Calculated properties

| Formula | System | Theory | Remark | Result |
|---|---|---|---|---|
| interstitial H in amorphous In-Ga-Zn-O with an In:Ga:Zn atomic ratio of 1:1:4 | 156-atom sample no. 6, Fermi level at the conduction band minimum, against ½H2 | DFT-HSE06 | a learned potential made the glass; not checked against measurements | minimum formation energy across sites in the -1 charge state (O–H configuration with two electrons trapped nearby) 0.38 eV |
| missing oxygen atom in amorphous In-Zn oxide with an In-to-Zn atomic ratio of 1:1 | 162-atom sample no. 6, Fermi level at the conduction band minimum, against ½O2 | HISS | a learned potential made the glass; not checked against measurements | E_f at the most stable site (q = +2) 2.76 eV |
| H at an interstitial site in amorphous In-Mg oxide (In:Mg = 5:1 at. ratio) | 145-atom sample no. 5, Fermi level at the conduction band minimum, against ½H2 | DFT-r2SCAN | a learned potential made the glass; not checked against measurements; the trap may ionise in a larger cell | minimum formation energy across sites in the -1 charge state (O–H configuration with two electrons trapped nearby) 0.90 eV |
| H at an interstitial site in amorphous In-Si oxide (In:Si = 14:1 at. ratio) | 152-atom sample no. 1, Fermi level at the conduction band minimum, against ½H2 | DFT-r2SCAN | a learned potential made the glass; not checked against measurements; the trap may ionise in a larger cell | minimum formation energy across sites in the -1 charge state (O–H configuration with two electrons trapped nearby) 1.37 eV |